HSE06 hybrid DFT predicts that AgCuTlInTe4 (space group I-4) (remark: doubtful: the gap is so narrow that the bands may be inverted) has an electron effective mass of 0.03 m_0.
TPSS gives CsRbK2I4 (space group P2/m) an electron effective mass of 0.35 m_0.